Calculated properties

r²SCAN with HSE06 band edges run on WY6O12 (space group No. 148), F dopant on an O site (FO), site 18f at 0.03 0.22 0.4 finished: zero phonon line (hole capture at charge 0) = 3.73 eV, relaxation energy (hole capture at charge 0) = 0.94 eV, mean phonon energy (hole capture at charge 0) = 76 meV, lower bound on the Huang Rhys factor (hole capture at charge 0) = 12.4, classical barrier to nonradiative capture (hole capture at charge 0) = 2.07 eV, emission peak if radiative (hole capture at charge 0) = 2.79 eV
DFT (r2SCAN) run on (201) FeNb2B2 surface (space group No. 127), outermost layer B, subsurface Nb finished: work function = 4.37 eV
DFT (r2SCAN) run on (110) B2 IrZr surface, outermost layer IrZr, subsurface IrZr finished: tensile surface stress averaged over directions = 3.7 N/m
r²SCAN with HSE06 band edges run on epsilon-Bi2O3 (space group Pccn), S on O's site, site 8e at 0.13 0.06 0.83 finished: zero phonon line (electron capture at charge +3) = 2.57 eV, relaxation energy (electron capture at charge +3) = 0.95 eV, mean phonon energy (electron capture at charge +3) = 41 meV, lower bound on the Huang Rhys factor (electron capture at charge +3) = 23.0, classical barrier to nonradiative capture (electron capture at charge +3) = 0.70 eV, emission peak if radiative (electron capture at charge +3) = 1.62 eV